{"formula": "I41/amd Sn(110) on Pm-3m LiTl(111)", "xc": "r²SCAN+rVV10", "work of separation [J/m²]": 1.40, "shortest distance across [Å]": 2.82, "contact potential [eV]": 1.33}
{"formula": "WN(0001) [P-6m2] on top of V2AlC(0001) [P63/mmc]", "xc": "r²SCAN+rVV10", "work of separation [J/m²]": 7.69, "shortest distance across [Å]": 2.77, "contact potential [eV]": 0.356}
{"formula": "F-43m BAs(111)A on P-3m1 Pr2O2S(0001), fit 2", "xc": "r²SCAN+rVV10", "work of separation [J/m²]": 1.57, "shortest distance across [Å]": 1.42, "interface dipole [eV]": 1.07}
{"formula": "Pt(100) [Fm-3m] on top of CrO2(110) [P42/mnm], coincidence cell 4", "xc": "r²SCAN+rVV10", "work of separation [J/m²]": 1.95, "shortest distance across [Å]": 1.95, "contact potential [eV]": -0.272}
{"formula": "CoSi(110) [P213] on top of Co(100) [Fm-3m], coincidence cell 3", "xc": "r²SCAN+rVV10", "work of separation [J/m²]": 3.92, "shortest distance across [Å]": 2.20, "contact potential [eV]": 0.683}
{"formula": "Ti(10-10) [P63/mmc] on top of PbZrO3(011) [Pbam]", "xc": "r²SCAN+rVV10", "remark": "this method failed a lab check: work of separation", "work of separation [J/m²]": 3.41}
{"formula": "Pnma YScO3(110) on R-3m Sb2Te3(0001)", "xc": "r²SCAN+rVV10", "work of separation [J/m²]": 0.351, "shortest distance across [Å]": 3.08, "interface dipole [eV]": -0.230}
{"formula": "Na2S(111) [Fm-3m] on top of InP(110) [F-43m]", "xc": "r²SCAN+rVV10", "work of separation [J/m²]": 0.394, "shortest distance across [Å]": 2.67, "interface dipole [eV]": -2.00}
{"formula": "Ag(111) [Fm-3m] on top of CsS(011) [Immm]", "xc": "r²SCAN+rVV10", "remark": "this method failed a lab check: work of separation", "work of separation [J/m²]": 0.400}
{"formula": "In4Sn3O12(001) [P-1] on top of Y2SiO5(11-1) [C2/c]", "xc": "r²SCAN+rVV10", "work of separation [J/m²]": 1.78, "shortest distance across [Å]": 2.02, "interface dipole [eV]": 1.20}
{"formula": "Pnma Ca3AsN(110) on P63/mmc WSe2(0001)", "xc": "r²SCAN+rVV10", "work of separation [J/m²]": 0.468, "shortest distance across [Å]": 3.10, "interface dipole [eV]": -1.55}
{"formula": "ZnWO4(010)–Os(0001) interface", "xc": "r²SCAN+rVV10", "remark": "this method failed a lab check: a work of adhesion's change between two substrates", "work of separation [J/m²]": 1.26, "work of adhesion (at most twice the metal's surface energy) [J/m²]": 1.26, "contact angle [degrees]": 131}
{"formula": "Sr2Sn(101) [Pnma] on top of Sr4As2O(001) [I4/mmm]", "xc": "r²SCAN+rVV10", "work of separation [J/m²]": 0.824, "shortest distance across [Å]": 3.01, "interface dipole [eV]": 0.327}
{"formula": "TiW(111) [Fd-3m] [bcc (111)] on top of NiS(11-20) [R3m]", "xc": "r²SCAN+rVV10", "work of separation [J/m²]": 4.83, "shortest distance across [Å]": 2.30, "contact potential [eV]": -2.21}
{"formula": "MoC(10-10) [P-6m2] on top of MgPSe3(0001) [R-3], coincidence cell 2", "xc": "r²SCAN+rVV10", "remark": "this method failed a lab check: work of separation", "work of separation [J/m²]": 0.453}
{"formula": "Fdd2 PtF4(010) on Fm-3m BaS(100)", "xc": "r²SCAN+rVV10", "work of separation [J/m²]": 2.09, "shortest distance across [Å]": 2.41, "interface dipole [eV]": 5.27}
{"formula": "BN(0001) [P63/mmc] on top of CuGaSe2(101) [I-42d], coincidence cell 2", "xc": "r²SCAN+rVV10", "work of separation [J/m²]": 0.234, "shortest distance across [Å]": 3.12, "interface dipole [eV]": -0.210}
{"formula": "Ba4As2O(110) [I4/mmm] on top of BiI3(01-12) [R-3]", "xc": "r²SCAN+rVV10", "work of separation [J/m²]": 0.778, "shortest distance across [Å]": 2.64, "interface dipole [eV]": -2.79}
{"formula": "Li(100) [Im-3m] on top of Na(100) [Im-3m]", "xc": "r²SCAN+rVV10", "work of separation [J/m²]": 0.538, "shortest distance across [Å]": 2.97, "contact potential [eV]": 0.355}
{"formula": "Cu2ZnGeS4(001) [I-42m] on top of SrH2(100) [Pnma]", "xc": "r²SCAN+rVV10", "work of separation [J/m²]": 1.08, "shortest distance across [Å]": 1.58, "interface dipole [eV]": 0.717}
{"formula": "TiSe2(0001) [P-3m1] on top of Na4OI2(001) [I4/mmm]", "xc": "r²SCAN+rVV10", "remark": "this method failed a lab check: work of separation", "work of separation [J/m²]": 0.224}
{"formula": "Cu(111) [Fm-3m] on top of BiTi8O7(010) [Cmmm]", "xc": "r²SCAN+rVV10", "work of separation [J/m²]": 2.13, "shortest distance across [Å]": 2.54, "contact potential [eV]": 1.60}
{"formula": "Mo2GaC(0001) [P63/mmc] on top of CrBr3(0001) [R-3]", "xc": "r²SCAN+rVV10", "remark": "this method failed a lab check: work of separation", "work of separation [J/m²]": 1.58}
{"formula": "SrWO4(001) [I41/a] on top of AlGa3N4(010) [Cm] [wurtzite (11-20)]", "xc": "r²SCAN+rVV10", "work of separation [J/m²]": 1.77, "shortest distance across [Å]": 1.80, "interface dipole [eV]": -0.232}